Calculated properties

When the (10-10) surface of Nb3IrAl2 (P6/mmm) is calculated with r²SCAN, the work function is 4.37 eV.
We ran a fit to the RPA's screening (on r²SCAN's bands) on NaLiBe3O4 (I4/m, #87) and found that its inverse range of the screening is 1.45 Å⁻¹.
When ordered Mg0.25Cd0.75O (Pmn21, #31) is calculated with r²SCAN, the formation energy is -1.60 eV per atom.
We ran r²SCAN on the NbPtAl(10-10) surface (P63/mmc, #194) and found that its surface energy is 1.88 J/m².
We ran r²SCAN+rVV10 on the (11-1) surface of VSbO5 (C2/c) (remark: may be polar) and found that its surface energy is 1.08 J/m².
When Hf11MoN16 (P-4, #81) is calculated with r²SCANh, the calculated band gap with spin-orbit coupling is 0.64 eV, the density is 12.79 g/cm³ and the energy above competing phases is 164 meV/atom.
When the (021) surface of NiPd3Si4 (Pmc21) (no spin) is calculated with r²SCAN, the surface energy is 1.49 J/m².
We ran r²SCAN+rVV10 on KAgIn2S4 (I-42m, #121) and found that its volume is 27.0 Å³ per atom.